At the r²SCAN level, CaHf(PO4)2 (space group C2/m, no. 12) shows an electronic part of the relative permittivity (εel) of 2.90, an optical refractive index of 1.70, a birefringence Δn of 0.028, a reflectance in the transparent region below the gap of 0.067, an electronic polarisability of 14.5 Å³ per formula unit and a highest infrared-active longitudinal optical mode frequency of 1232 cm⁻¹.

At the r2SCAN and r2SCAN+rVV10 level, SiSeS (space group Ima2, no. 46) shows an electronic part of the relative permittivity (εel) of 4.28, an ionic part of the relative permittivity of 1.18, an optical refractive index of 2.07, a birefringence Δn of 0.389, a reflectance in the transparent region below the gap of 0.121 and an electronic polarisability of 9.89 Å³ per formula unit.